Within rev-vdW-DF2, HfCl$_{4}$* → HfCl$_{3}$* + Cl* on Si-terminated HfSi(210) (b < c < a) is found to have a Hf–Cl distance in the transition state, breaking bond of 3.12 angstrom, a rigid-slab imaginary frequency at the first-order saddle point, given as a positive number of 58 cm-1, a Q$_{ads}$^TS (Bader, net) of -0.89 e and a change in forward activation energy on including zero-point energy of -0.02 eV.